Simulation summary

formula  symmetry  theory  V/N [Å³ per atom]
PtIn₆  No. 123  BEEF-vdW  26.6